Computed values

Task: estimate the r2SCAN result for orthorhombic La3O4Br [Cmcm, #63].
Answer: m*_DOS (electrons) 1.0 m₀, effective conduction band density of states (300 K) 2.7e+19 per cm³, gap to the next-higher conduction band 0.21 eV, effective mass of holes 4.5 m₀, valence band DOS mass 5.7 m₀ and hole effective density of states (Nv) at 300 K 3.4e+20 per cm³

Task: estimate the r2SCAN result for trigonal NaLaNiH6 [P3m1, #156].
Answer: m*_DOS (electrons) 4.7 m₀, effective conduction band density of states (300 K) 2.6e+20 per cm³, ΔE to next CB (same spin) 0.14 eV, effective mass of holes 2.1 m₀, valence band DOS mass 3.5 m₀ and hole effective density of states (Nv) at 300 K 1.6e+20 per cm³

Q: What does r²SCAN+rVV10 give for Cs2LiAcCl6 [Fm-3m]?
A: The m*_DOS (electrons) is 1.2 m₀, the effective conduction band density of states (300 K) is 3.1e+19 per cm³, the gap to the next-higher conduction band is 0.00 eV, the effective mass of holes is 2.5 m₀, the valence band DOS mass is 9.7 m₀ and the hole effective density of states (Nv) at 300 K is 7.6e+20 per cm³.

Task: estimate the r²SCAN+rVV10 result for monoclinic Ba2SiTe4 [P21/m, #11].
Answer: m*_DOS (electrons) 1.2 m₀, effective conduction band density of states (300 K) 3.2e+19 per cm³, gap to the next-higher conduction band 0.28 eV, effective mass of holes 0.50 m₀, valence band DOS mass 1.1 m₀ and hole effective density of states (Nv) at 300 K 2.7e+19 per cm³

Task: estimate the r²SCAN+rVV10 result for rhombohedral In2GaNpBr6 [R3, #146].
Answer: m*_DOS (electrons) 15 m₀, effective conduction band density of states (300 K) 1.5e+21 per cm³, ΔE to next CB (same spin) 0.07 eV, separation between the spin-up and spin-down conduction band minima 0.49 eV, effective mass of holes 31 m₀ and valence band DOS mass 8.7 m₀

Task: estimate the r²SCAN+U result for triclinic Li3Ni2(CO3)4 [P1, #1].
Answer: m*_DOS (electrons) 21 m₀, effective conduction band density of states (300 K) 2.4e+21 per cm³, ΔE to next CB (same spin) 1.96 eV, effective mass of holes 47 m₀, valence band DOS mass 15 m₀ and hole effective density of states (Nv) at 300 K 1.5e+21 per cm³

Task: estimate the r2SCAN result for tetragonal NaEuCu2F8 [I422, #97].
Answer: m*_DOS (electrons) 13 m₀, effective conduction band density of states (300 K) 1.2e+21 per cm³, ΔE to next CB (same spin) 4.71 eV, separation between the spin-up and spin-down conduction band minima 1.52 eV, effective mass of holes 24 m₀ and valence band DOS mass 9.4 m₀

Q: What does r²SCAN+rVV10 give for hexagonal AcBr3 [P63/m, #176]?
A: The m*_DOS (electrons) is 0.75 m₀, the effective conduction band density of states (300 K) is 1.6e+19 per cm³, the gap to the next-higher conduction band is 0.54 eV, the effective mass of holes is 2.2 m₀, the valence band DOS mass is 6.2 m₀ and the hole effective density of states (Nv) at 300 K is 3.9e+20 per cm³.

Task: estimate the r²SCAN+rVV10 result for rhombohedral TlAcTe2 [R-3m, #166].
Answer: m*_DOS (electrons) 1.6 m₀, effective conduction band density of states (300 K) 5.1e+19 per cm³, gap to the next-higher conduction band 0.80 eV, effective mass of holes 0.31 m₀, valence band DOS mass 0.29 m₀ and hole effective density of states (Nv) at 300 K 3.9e+18 per cm³

Task: estimate the r2SCAN result for monoclinic NaIrF5 [C2/c, #15].
Answer: m*_DOS (electrons) 22 m₀, effective conduction band density of states (300 K) 2.6e+21 per cm³, ΔE to next CB (same spin) 0.78 eV, effective mass of holes 5.8 m₀, valence band DOS mass 16 m₀ and hole effective density of states (Nv) at 300 K 1.5e+21 per cm³

Q: What does r²SCAN+rVV10 give for triclinic C20H34N4O8Pd [P-1, #2]?
A: The m*_DOS (electrons) is 19 m₀, the effective conduction band density of states (300 K) is 2e+21 per cm³, the gap to the next-higher conduction band is 1.01 eV, the valence band DOS mass is 18 m₀, the hole effective density of states (Nv) at 300 K is 1.9e+21 per cm³ and the energy spacing of the two uppermost valence bands is 0.24 eV.

Task: estimate the r²SCAN+U result for cubic Mg6FeO8 [Fm-3m, #225].
Answer: m*_DOS (electrons) 1.3 m₀, effective conduction band density of states (300 K) 3.8e+19 per cm³, ΔE to next CB (same spin) 0.22 eV, effective mass of holes 44 m₀, valence band DOS mass 21 m₀ and hole effective density of states (Nv) at 300 K 2.4e+21 per cm³

Task: estimate the r2SCAN result for triclinic Zn3(PO4)2·4H2O [P-1, #2].
Answer: m*_DOS (electrons) 0.46 m₀, effective conduction band density of states (300 K) 7.8e+18 per cm³, gap to the next-higher conduction band 2.43 eV, effective mass of holes 8.4 m₀, valence band DOS mass 8.8 m₀ and hole effective density of states (Nv) at 300 K 6.5e+20 per cm³

Q: What does r2SCAN give for monoclinic Lu2Ta2O7Cl2 [C2/m, #12]?
A: The m*_DOS (electrons) is 3.6 m₀, the effective conduction band density of states (300 K) is 1.7e+20 per cm³, the gap to the next-higher conduction band is 0.47 eV, the effective mass of holes is 3.2 m₀, the valence band DOS mass is 4.7 m₀ and the hole effective density of states (Nv) at 300 K is 2.6e+20 per cm³.

Q: What does r²SCAN+U give for rhombohedral MgNiO3 [R-3, #148]?
A: The m*_DOS (electrons) is 18 m₀, the effective conduction band density of states (300 K) is 2e+21 per cm³, the gap to the next-higher conduction band is 0.02 eV, the effective mass of holes is 4.9 m₀, the valence band DOS mass is 15 m₀ and the hole effective density of states (Nv) at 300 K is 1.4e+21 per cm³.

Q: What does r2SCAN give for ZnBeSe2 [Pmc21]?
A: The m*_DOS (electrons) is 0.30 m₀, the effective conduction band density of states (300 K) is 4.2e+18 per cm³, the gap to the next-higher conduction band is 0.23 eV, the effective mass of holes is 0.63 m₀, the valence band DOS mass is 0.83 m₀ and the hole effective density of states (Nv) at 300 K is 1.9e+19 per cm³.

Q: What does r²SCAN+rVV10 give for monoclinic BaYMnTe4 [P21/m, #11]?
A: The m*_DOS (electrons) is 1.9 m₀, the effective conduction band density of states (300 K) is 6.6e+19 per cm³, the ΔE to next CB (same spin) is 0.02 eV, the effective mass of holes is 0.15 m₀, the valence band DOS mass is 2.0 m₀ and the hole effective density of states (Nv) at 300 K is 7.1e+19 per cm³.

Task: estimate the r²SCAN+rVV10 result for rhombohedral ordered TlSr0.5Ca0.5Cl3 [R3, #146].
Answer: m*_DOS (electrons) 2.1 m₀, effective conduction band density of states (300 K) 7.4e+19 per cm³, gap to the next-higher conduction band 0.06 eV, effective mass of holes 4.6 m₀, valence band DOS mass 6.0 m₀ and hole effective density of states (Nv) at 300 K 3.7e+20 per cm³

Task: estimate the r²SCAN+rVV10 result for rhombohedral NaTbSe2 [R-3m, #166].
Answer: m*_DOS (electrons) 1.3 m₀, effective conduction band density of states (300 K) 3.6e+19 per cm³, gap to the next-higher conduction band 2.45 eV, effective mass of holes 0.79 m₀, valence band DOS mass 1.5 m₀ and hole effective density of states (Nv) at 300 K 4.6e+19 per cm³

Q: What does r2SCAN give for LaAsS3 [Pna21]?
A: The m*_DOS (electrons) is 4.1 m₀, the effective conduction band density of states (300 K) is 2.1e+20 per cm³, the gap to the next-higher conduction band is 0.00 eV, the effective mass of holes is 0.52 m₀, the valence band DOS mass is 0.49 m₀ and the hole effective density of states (Nv) at 300 K is 8.6e+18 per cm³.

Task: estimate the r²SCAN+rVV10 result for triclinic C13H12HgN8 [P-1, #2].
Answer: m*_DOS (electrons) 9.1 m₀, effective conduction band density of states (300 K) 6.9e+20 per cm³, gap to the next-higher conduction band 0.00 eV, effective mass of holes 16 m₀, valence band DOS mass 11 m₀ and hole effective density of states (Nv) at 300 K 9.3e+20 per cm³

Q: What does r2SCAN give for monoclinic RuTa2(P2O7)3 [P21/c, #14]?
A: The m*_DOS (electrons) is 3.8 m₀, the effective conduction band density of states (300 K) is 1.8e+20 per cm³, the gap to the next-higher conduction band is 0.00 eV, the effective mass of holes is 26 m₀, the valence band DOS mass is 18 m₀ and the hole effective density of states (Nv) at 300 K is 1.9e+21 per cm³.

Q: What does r²SCAN+U give for GeV2O6 [P-1]?
A: The m*_DOS (electrons) is 0.95 m₀, the effective conduction band density of states (300 K) is 2.3e+19 per cm³, the ΔE to next CB (same spin) is 0.43 eV, the separation between the spin-up and spin-down conduction band minima is 0.75 eV, the effective mass of holes is 3.0 m₀ and the valence band DOS mass is 4.3 m₀.

Task: estimate the r2SCAN result for monoclinic Ba2Cu2US5 [C2/m, #12].
Answer: m*_DOS (electrons) 4.5 m₀, effective conduction band density of states (300 K) 2.4e+20 per cm³, ΔE to next CB (same spin) 0.08 eV, separation between the spin-up and spin-down conduction band minima 0.33 eV, effective mass of holes 2.1 m₀ and valence band DOS mass 2.5 m₀